Crystal, Functional, Remark, "log10(kf/s⁻¹) at 200 °C, per site at unit coverages", "log10(kf/s⁻¹) at 300 °C, per site at unit coverages", "log10(kf/s⁻¹) at 400 °C, per site at unit coverages", Base-10 logarithm of the per-site reverse rate constant in s⁻¹ at 300 °C and unit coverages
surface reaction Ru(OH)* + H* = Ru* + H2O* on the (0001) facet of Ru, harmonic transition-state theory on rev-vdW-DF2, "this method missed its lab check on barriers; the saddle is only one stage's, and another may be higher; DFT didn't follow the whole path", -4.2, -1.1, 1.0, 7.3
elementary step *ZnF + *H → *Zn + *HF over Mo(110), harmonic transition-state theory on r2SCAN+rVV10//rev-vdW-DF2, "the same calculation in rev-vdW-DF2 missed its lab check on barriers; probably too high; only an estimate, as no saddle converged", -4.3, -0.8, 1.7, 11.7